According to RPBE//rev-vdW-DF2, SiH4 adsorbed on Ir(111) precovered with 1.9 hfac per nm² (1.61 nm² cell, hfac: hexafluoroacetylacetonate) (remark: the same calculation in rev-vdW-DF2 missed its lab check on clean surfaces; it may split as it lands) has a surface binding energy of the adsorbate, E_b (negative if bound) of 0.18 eV.

According to optB88-vdW//rev-vdW-DF2, Al(CH3)2Cl adsorbed on Al/Rh-terminated RhAl(110) precovered with 7.9 CH3 per nm² (1.01 nm² cell) (remark: the same calculation in rev-vdW-DF2 missed its lab check on clean surfaces) has a surface binding energy of the adsorbate, E_b (negative if bound) of -0.71 eV.